r2SCAN meta-GGA predicts that Cd4ZnSeTe4 (I-4m2) (under biaxial strain of -0.75% in the (001) plane) has a strain energy of 0.513 meV/atom and a mean in-plane stress (negative in compression) of -0.341 GPa.
PET-MAD-S 1.6+D3(BJ) (machine-learned potential) predicts that SbNbO4 (Cmc21) (under biaxial strain of -0.8% in the (001) plane) has a strain energy of 1.272 meV/atom and a mean in-plane stress (negative in compression) of -1.848 GPa.
PET-OMat-S+D3(BJ) (machine-learned potential) gives In3Al2P2As3 (R3m) ((0001) in-plane biaxial strain of +1%, no out-of-plane cell relaxation) a strain energy of 2.340 meV/atom and a mean in-plane stress (negative in compression) of 1.481 GPa.
PET-OMat-S (machine-learned potential) predicts that C49 TiSi2 (Cmcm) (uniaxially strained by +4.5% along [001], zero transverse strain) has a strain energy of 22.63 meV/atom and a stress along the uniaxial loading direction (positive for tension) of 10.76 GPa.